gas-phase dissociative electron attachment e⁻ + mmp → CH3OCH2C(O)CH3⁻ + CH3, parent molecule: 1-methoxy-2-methyl-2-propoxyl radical; B2GP-PLYP-D3(BJ)//ωB97X-D3(BJ) (remark: not checked against measurements); thermodynamic threshold (T = 0 K) 0.76 eV